compound; symmetry; case; method; remark; result
gas-phase reaction Sn(NEtMe)2 → Sn(NHMe)(NEtMe) + C2H4; -; -; transition-state theory on CCSD(T)//PBE0-D3(BJ); not checked against measurements; "log10[k∞(200 °C)/s⁻¹] -15.8; log10[k∞(300 °C)/s⁻¹] -10.6; log10[k∞(400 °C)/s⁻¹] -7.0"
F-for-O substitution in amorphous In-Zn oxide with 1 In to every 5 Zn; -; on a fourfold-coordinated O site with Zn (1.96, 1.98, 2.00 Å) and In (2.23 Å) neighbors in the pristine host; DFT-r2SCAN; "a learned potential made the glass; not checked against measurements; one site in one model"; "reaction energy for filling the oxygen vacancy with ½F2 (charge state 0 → +1, Fermi level at the CBM, negative if favorable) -4.94 eV; reaction energy for filling the oxygen vacancy with ½F2 (charge state +2 → +1, Fermi level at the CBM, negative if favorable) -4.66 eV"
amorphous TiO2; -; one Ne atom, at one cell's lowest site, centred 2.58 Å from the nearest atom of the undisturbed glass, closest contact Ne to O 2.65 Å; r2SCAN on r2SCAN+rVV10 geometries; "not checked against measurements; a learned potential made the glass"; solution energy (relative to the free gas, negative if bound) 0.09 eV
amorphous HfO2 surface with an OH density of 6.7 nm⁻²; -; "(cyclopentadienyl)tris(dimethylamido)hafnium adsorbed on a full inhibitor layer of aniline (bound by aniline + OH* → C6H6N* + H2O; 4.2 per nm²), less one molecule per cell,, 10 Pa gas pressure, 1.19 nm² cell"; transition-state theory on ωB97M-V//r2SCAN+rVV10; "not checked against measurements; one patch of a glass that a learned potential made; with estimated vibrations"; log10(equilibrium coverage) of the molecularly adsorbed species at 250 °C, as a fraction of sites and with reactions neglected -7.1
TaN(100) (cubic, clean, distorted); -; "O atom (in OH; bonded to H, and to Ta of the surface) of reacted acetic acid (split into C2H3O (on Ta) and OH (on Ta)), coverage = 0.65/nm2"; RPBE ΔSCF on r2SCAN+rVV10 geometries; "not checked against measurements; the thin slab distorts; the surface is metastable, as it has a lower form; the slab is probably too thin, so it may be 0.4 eV off; other products may be lower"; O 1s core-electron binding energy shift (ΔCEBE) from the O with bonded neighbours H and C in AcOH vapour, once the pre-adsorption work function is added to the surface value -5.51 eV
ZnO; -; zinc-site silver, charge 0, spin 1/2, about C3v symmetry, nucleus: Zn with 4 O at 1.96 to 2.00 Å, 3.26 Å from the atom with the most spin, mean of 3 alike; DFT-HSE06; the isotropic part lacks core polarization; "⁶⁷Zn principal hyperfine coupling constant (smallest in magnitude) -5.87 MHz; principal component of A(⁶⁷Zn) with the second-largest absolute value -6.18 MHz; ⁶⁷Zn A-tensor principal value (largest by magnitude) -7.97 MHz"
an O vacancy with added 2 H near the interface of amorphous Al2O3 on amorphous InGa3Zn2O8; -; 5.2 Å into the amorphous Al2O3 from interface 1; DFT-HSE06; "one site in one model; a lower structure may be missing; not checked against measurements"; EB (bound if positive) relative to 2 separate interstitial H atoms at 4.1 Å in a-Al2O3, for EF = E_CBM(a-InGa3Zn2O8) 1.00 eV
amorphous gallium-zinc oxide (1:5 Ga:Zn); -; "Zn atom (with a share of the trapped electrons; neighbours O at 1.95, 1.98 and 2.08 Å; nearest metal Ga at 2.40 Å; 4.55 Å from the defect) at interstitial H (charge -1; as a hydroxyl; nearest metals Zn at 2.2 Å, Ga at 2.3 Å, Zn at 2.5 Å, Zn at 2.6 Å and Zn at 2.7 Å)"; DFT-r2SCAN; "not checked against measurements; a learned potential made the glass; metals trap two of the electrons, and in HSE06 such forms are almost never as stable as charge +1; includes a lasting rearrangement of the glass; without the cell's charged background, about 0.2 eV higher per unit of positive charge; with the core hole its sign may differ"; "initial-state ΔBE(Zn 1s) vs. the Zn mean in the defect-free film 0.49 eV; Zn 1s binding energy shift in the initial-state approximation, relative to the same atom without the defect 0.36 eV"
beta-Si3N4; P63/m; interstitial Li, charge +1, no free-carrier scattering, averaged over directions; PBEsol (partly with r2SCAN force constants) + T-matrix and Boltzmann transport; "the same calculation in r2SCAN missed its lab check on dopants that give free carriers; the defect's scattering is probably a little low; this method makes the pure crystal's conductivity far too high; rough, as an atom is too loosely held to be harmonic"; "lattice thermal conductivity at room temperature for a defect concentration of 1 × 10¹⁷ cm⁻³ 163 W/(m·K); κ_lat(300 K) at a defect concentration of 1×10¹⁸ cm⁻³ 163 W/(m·K); lattice thermal conductivity at room temperature for a defect concentration of 1 × 10¹⁹ cm⁻³ 159 W/(m·K); lattice thermal conductivity at room temperature for a defect concentration of 1 × 10²⁰ cm⁻³ 140 W/(m·K); lattice thermal conductivity (LTC) with 1 × 10^21 defects/cm^3 at room temperature 84.1 W/(m·K)"
reactant complex (RC) for the ligand-exchange reaction MoO2Cl2 + AlH(CH3)2 → MoH(O)2Cl + Al(CH3)2Cl in the gas phase; -; singlet state; ωB97M-V//ωB97X-D3(BJ); not checked against measurements; ΔH(298 K) relative to separated reactants -76.3 kJ/mol
a-InGaZnO4 (cooling rate 270 K/ps); -; "O atom (bonded to 1 In and 2 Ga; 2.62 Å from the defect) at interstitial H (charge +1; as a hydroxyl; nearest metals Zn at 2.5 Å, In at 2.8 Å, In at 2.8 Å, Ga at 3.0 Å and In at 3.1 Å)"; HSE06 on r2SCAN geometries; "such values missed their lab check; a learned potential made the glass"; ¹⁷O quadrupolar coupling constant C_Q 5.46 MHz
anti-rutile Ti2N; -; -; r2SCAN + Boltzmann transport; this method missed its lab check; "electron-phonon resistivity at 373 K along [100] 50.9 μΩ cm; phonon-limited electrical resistivity along c at 373 K 17.8 μΩ cm; ρph,avg at 373 K (average over directions) 31.4 μΩ cm"
R3m-phase InGaZnO4 doped on the Zn site at Nb/(Nb + Zn) = 11.1 at.% (1.4×10²¹ Nb atoms/cm³); -; crystalline, separate Ga and Zn layers, periodic dopants (q = 0), undoped r2SCAN cell, w/o SOC; LAK on r2SCAN geometries; not checked against measurements; "mean energy of the lowest majority-spin Nb d level in the conduction band (above the valence band edge) 3.30 eV; bottom of the lowest majority-spin Nb d level in the conduction band (above the valence band edge) 3.23 eV; top of the lowest majority-spin Nb d level in the conduction band (above the valence band edge) 3.41 eV; occupation of the lowest conduction-band Nb d level in the majority spin channel 96 %; share on Nb of the lowest majority-spin Nb d level in the conduction band 76 %"
the reaction RuO4* → RuO3* + O* on Ru(0001) precovered with 11.8 H per nm²; -; 1.02 nm² cell; optB88-vdW//rev-vdW-DF2; "the same calculation in rev-vdW-DF2 missed its lab check on clean surfaces' barriers; the clean surface's value is doubtful"; coverage-induced shift of the transition-state energy from its clean-surface value, both relative to the gas phase 1.34 eV
4H-SiC; -; chlorine–vacancy defect pair (Cl_C–V_C), 4H polytype, charge +2, spin 1/2, on the quasi-cubic site of C and the quasi-cubic site of C, about C1 symmetry, nucleus: Si with 2 C at 2.01 to 2.04 Å and 3 Si at 2.30 to 2.65 Å, 2.65 Å from the atom with the most spin; DD-PBE0 on HSE06 geometries; -; Voronoi spin population of the atom 0.109 electrons
HfSiO4; I41/amd; interstitial Na, with the pure elements as reservoirs; r2SCAN with HSE06 band edges; "a lower state may be missing; not checked against measurements"; "energy of defect formation with the Fermi level at the gap centre 1.48 eV; favored charge state for the Fermi level at the gap center 1 e"